Simulation summary

| Crystal | System | Functional | Remark | E − Ewz [meV per formula unit] |
|---|---|---|---|---|
| cubic rocksalt (B1) AlN with gallium and lutetium substituting 12.5% and 12.5% of the cations, respectively | stress-free, one quasi-random Al36Ga6Lu6N48 cell | r2SCAN | the same calculation in r2SCAN+rVV10 missed its lab check | 408.6 |
| cubic rocksalt (B1) ZnO with lithium and boron substituting 4.17% and 4.17% of the cations, respectively | stress-free, one quasi-random Zn44Li2B2O48 cell | HSE06 on r²SCAN+rVV10 geometries | the same calculation in r2SCAN+rVV10 missed its lab check | 252.3 |
| zinc blende Zn0.67Mg0.33O with S on 2.08% of the anion sites | stress-free, one quasi-random Zn32Mg16O47S cell | PBEsol | not checked against measurements | 23.2 |
| AlN with dual cation substitution by Ga (4.17%) and Gd (4.17%) in the layered-hexagonal (h-BN-type) phase, layers held planar | stress-free, one quasi-random Al44Ga2Gd2N48 cell | LDA | not checked against measurements | 206.6 |
| zb-AlN:Li,Ta with Li on 4.17% and Ta on 4.17% of cation sites | stress-free, one quasi-random Al44Li2Ta2N48 cell | r²SCAN+rVV10 | not checked against measurements | 88.4 |
| zb-AlN:Be,Si with Be on 8.33% and Si on 8.33% of cation sites | stress-free, one quasi-random Al40Be4Si4N48 cell | r2SCAN | not checked against measurements | 18.5 |
| B3-type AlN with Sb at 4.17% cation-site occupancy | stress-free, one quasi-random Al46Sb2N48 cell | HSE06 on r²SCAN+rVV10 geometries | not checked against measurements | 56.5 |
| AlN with dual cation substitution by Ca (4.17%) and Sn (4.17%) in the layered-hexagonal (h-BN-type) phase, layers held planar | stress-free, one quasi-random Al44Ca2Sn2N48 cell | PBEsol | not checked against measurements | 197.2 |
| zb-AlN:Li,P with Li on 8.33% and P on 8.33% of cation sites | stress-free, one quasi-random Al40Li4P4N48 cell | LDA | not checked against measurements | -36.9 |
| layered hexagonal Al0.67Sc0.33N (layers constrained to be planar) co-doped with 2.08% Zn on the cation sublattice and 2.08% O on the anion sublattice | stress-free, one quasi-random Al31Sc16ZnN47O cell | PBEsol | not checked against measurements | 41.3 |
| B1-phase ZnS with Ca occupying 33.3% of cation sites | stress-free, one quasi-random Zn32Ca16S48 cell | r²SCAN+rVV10 | this method missed its lab check | 138.3 |
| vacancy-compensated Sc-doped rocksalt Zn0.67Mg0.33O (Sc on 12.5% and vacancies on 6.25% of all cation sites) | stress-free, one quasi-random Zn23Mg16Sc6O48 cell | r2SCAN | the same calculation in r2SCAN+rVV10 missed its lab check | -96.2 |
| GaN in the flat-layer P6_3/mmc-type hexagonal structure (planarity imposed), 16.7% of cation sites occupied by Sb | stress-free, one quasi-random Ga40Sb8N48 cell | HSE06 on r²SCAN+rVV10 geometries | not checked against measurements | 373.2 |